First-principles data

Q: What does DFT (r2SCAN) give for HgSO$_{4}$ (mercury(II) sulfate) (space group Pmn2$_{1}$)?
A: The E$_{f}$ is -1.1 eV/atom.
Experiment gives it a formation enthalpy of -1.2164 eV/atom (298 K).

Task: estimate the DFT-PBE result for ordered Cd$_{0.4}$Zn$_{0.6}$Se$_{0.8}$Te$_{0.2}$ (space group Imm2).
Answer: unit-cell parameter a 4.229 Å, unit cell dimension b 4.248 Å, c-axis length 30.20 Å, theoretical density 5.292 g cm⁻³, mean nearest-neighbour (NN) spacing 2.575 Å and shortest bond length from Cd to its first coordination sphere 2.669 Å

Q: What does rSCAN give for rutile MoO2 (space group P42/mnm)?
A: The mean density of states in a window of roughly ±0.4 eV centred on E$_{F}$ is 0.361 states/eV per atom.

Task: estimate the SevenNet-0 (machine-learned potential) result for ordered Hf$_{0.5}$Zr$_{0.25}$Ti$_{0.25}$O$_{2}$ (space group Pmm2).
Answer: volume 11 A^3/atom

Task: estimate the DFT (r2SCAN) result for TaNbTe$_{5}$ (space group Pm) (remark: doubtful: it includes the strain energy of another functional's geometry).
Answer: E$_{f}$ -0.1 eV/atom

Q: What does PBEsol+D3 give for ordered CaMg$_{0.5}$Hg$_{0.5}$NI (space group Cmm2)?
A: The E$_{f}$ is -0.9 eV/atom.

Task: estimate the DFT-PBE result for Sn$_{2}$CTe$_{6}$ (space group C222).
Answer: volume 45 A^3/atom

Task: estimate the DFT (LDA) result for B$_{2}$NP (space group R3m) (-2.4% biaxial strain in the (0001) plane).
Answer: volume 8 A^3/atom